Calculated properties

hexagonal Ru [#194], H-O interstitial pair, 96-site cell, d(H–O) = 3.21 Å, 1 host neighbor in common, CN(H–Ru) = 6, CN(O–Ru) = 4
functional: DFT-r2SCAN
change in the relaxation volume on pairing: 0.0 Å³
largest displacement of a host atom: 0.38 Å
Bader charge of H: -0.20 e
shortest H-Ru distance: 1.87 Å
Bader charge of O: -0.96 e
shortest O-Ru distance: 1.87 Å